DFT results

[r2SCAN meta-GGA] Ba₃Pb₂PaO₉ (P3̄m1): ε2^inter(0.5 eV) = 0.00, ε2^inter(0.75 eV) = 0.00, ε2^inter(1 eV) = 0.00, ε2^inter(1.25 eV) = 0.73, ε2^inter(1.5 eV) = 2.0, ε2^inter(2 eV) = 1.1
[r2SCAN meta-GGA] BaCu₂Al₉ (I4₁/amd): ε2^inter(0.5 eV) = 189, ε2^inter(0.75 eV) = 118, ε2^inter(1 eV) = 84, ε2^inter(1.25 eV) = 58, ε2^inter(1.5 eV) = 44, ε2^inter(2 eV) = 24
[r2SCAN meta-GGA] In₃Ga₄Ge₂ (P6̄2m): CIE 1976 lightness = 93, CIELAB a* = 0.00, colour coordinate b* = -1, C* (CIELAB color) = 1
[r²SCAN+U] Ce₂Ge₃O₉ (P1̄): energy above the hull (EAH) = 0.0 meV per atom, ρ = 6.16 g/cm^3
[r2SCAN meta-GGA] Ba2CuIn7 (P-4m2): ε2^inter(0.5 eV) = 62, ε2^inter(0.75 eV) = 24, ε2^inter(1 eV) = 21, ε2^inter(1.25 eV) = 21, ε2^inter(1.5 eV) = 27, ε2^inter(2 eV) = 21
[r2SCAN meta-GGA] rock-salt LiCl (Fm3̄m): minimum Li–Cl interatomic distance = 2.56 Å
[r²SCAN+rVV10] PbGaIBr₄ (C2/m): minimum Ga–Br interatomic distance = 2.28 Å, minimum Pb–I interatomic distance = 2.99 Å
[r²SCAN+U+rVV10 shifted to the HSE06 gap] C4H14N2O10S2V (P-1): direct absorption onset at α = 1 μm⁻¹ = 6.08 eV, calculated blueshift of the absorption onset from the bandgap = 1.81 eV, direct absorption onset at α = 10 μm⁻¹ = 7.10 eV, optical absorption coefficient for vertical transitions at a wavelength of 589 nm = 0.00 per μm, limiting efficiency of a 0.5-micrometre-thick solar cell based on the direct absorption spectrum = 0.0 %